Calculated properties

According to mBEEF, Zr4MgSn [I422] has an average DOS within approximately ±0.2 eV of the Fermi level of 0.986 states/eV per atom.
According to r2SCAN+rVV10, Zr2Si3C5 [I-4m2] (keeping the Ti2Si3C5 lattice) has an average DOS within approximately ±0.2 eV of the Fermi level of 0.089 states/eV per atom.